MgSc2CSb [P4/mmm], neutral carbon interstitial (C_i), relative to the pure elements, supercell of 30 atoms / MS-PBEl (remark: doubtful: it includes the strain energy of another functional's geometry) / E_form: 1.01 eV
vanadium(II) oxide (VO) [P4/nmm], (100) face, 9.8 Å slab / r2SCAN-L / average DOS within approximately ±0.2 eV of the Fermi level: 0.333 states/eV per atom